- CdGeCS [Pmm2]: PBE lowest optical phonon at the zone centre (negative if imaginary) 94.93 cm⁻¹
- ordered Si0.125Ge0.875 [P-43m], -1.6% (111) biaxial strain: PET-OMAD-S (machine-learned potential) lowest optical phonon at the zone centre (negative if imaginary) 68.20 cm⁻¹
- intermetallic Co2PtNi [Cmmm]: EAM (force field) lowest optical phonon at the zone centre (negative if imaginary) 98.90 cm⁻¹
- Ta2O5 (tantalum oxide) [Cmmm]: PET-MAD-S 1.6 (machine-learned potential) lowest optical phonon at the zone centre (negative if imaginary) -27.14 cm⁻¹
- half-Heusler MgCuSb [F-43m], -1.5% (001) biaxial strain: PET-MAD-S 1.6 (machine-learned potential) lowest optical phonon at the zone centre (negative if imaginary) 164.7 cm⁻¹
- CaSeO4 [P6222]: MACE-MPA-0 (machine-learned potential) lowest optical phonon at the zone centre (negative if imaginary) 40.62 cm⁻¹
- MoSi2-type Au2Al, -3% uniaxial deformation along [001], cell otherwise fixed: EAM (force field) lowest optical phonon at the zone centre (negative if imaginary) 99.39 cm⁻¹
- Sc4Al3N7 (scandium aluminum nitride) [C2/m]: PBEsol lowest optical phonon at the zone centre (negative if imaginary) 182.3 cm⁻¹
- Zn2ZrGeO6 [R3]: rigid-ion Morse (force field) lowest optical phonon at the zone centre (negative if imaginary) 131.1 cm⁻¹
- HfSnO4 [P21/c], +2% uniaxial strain along [001]: PBEsol lowest optical phonon at the zone centre (negative if imaginary) 89.73 cm⁻¹, mean electronic relative permittivity 4.605, long-wavelength refractive index (mean over directions) 2.146
- LaSc2Ga3N6 (lanthanum scandium gallium nitride) [P3m1]: PET-MAD-S 1.6 (machine-learned potential) lowest optical phonon at the zone centre (negative if imaginary) -138.2 cm⁻¹
- cubic CaTiO3 [Pm-3m]: PBEsol lowest optical phonon at the zone centre (negative if imaginary) -136.1 cm⁻¹, mean electronic relative permittivity 6.315; vs experiment: CaTiO3 (Pnma): electronic permittivity = 6 (from n squared)
- Cd2SSe [P-6m2], +2.4% biaxial strain in the (0001) plane, other dimensions held: PBEsol lowest optical phonon at the zone centre (negative if imaginary) 46.52 cm⁻¹
- Ti3AlN [Pm-3m], at 1.5 GPa: PBEsol+U lowest optical phonon at the zone centre (negative if imaginary) 170.5 cm⁻¹
- ordered Sr2AlTa0.5Nb0.5O6 [I4/mmm]: r2SCAN+rVV10 lowest optical phonon at the zone centre (negative if imaginary) -164.4 cm⁻¹
- fluorite-type BaCl2: LDA lowest optical phonon at the zone centre (negative if imaginary) 144.4 cm⁻¹, mean electronic relative permittivity 3.132
- ordered GaTe0.25Se0.25S0.5 [P3m1], -1% (0001) biaxial strain: PBE+D3(BJ) lowest optical phonon at the zone centre (negative if imaginary) 20.98 cm⁻¹
- Zn2SeS [P3m1], +1% uniaxial strain along [11-20]: r2SCAN+D3(BJ)-ATM lowest optical phonon at the zone centre (negative if imaginary) 46.33 cm⁻¹, mean electronic relative permittivity 5.838, long-wavelength refractive index (mean over directions) 2.416
- MgCdZnO3 (magnesium cadmium zinc oxide) [P3m1]: PBEsol lowest optical phonon at the zone centre (negative if imaginary) 58.06 cm⁻¹
- CsCl-type TiFe, +2.4% (001) biaxial strain: EAM (force field) lowest optical phonon at the zone centre (negative if imaginary) 246.0 cm⁻¹
- ordered Sn0.5Ge0.5Se [Pmc21], -4.5% uniaxial deformation along [100], cell otherwise fixed: rVV10 lowest optical phonon at the zone centre (negative if imaginary) 28.89 cm⁻¹
- HgBe7S6Te2 [P3m1]: SevenNet-0 (machine-learned potential) lowest optical phonon at the zone centre (negative if imaginary) 25.10 cm⁻¹
- Pt2P (platinum phosphide) [Fm-3m]: PBEsol lowest optical phonon at the zone centre (negative if imaginary) 125.8 cm⁻¹
- Pd5CaSe (palladium calcium selenide) [P4/mmm]: PBEsol lowest optical phonon at the zone centre (negative if imaginary) 87.89 cm⁻¹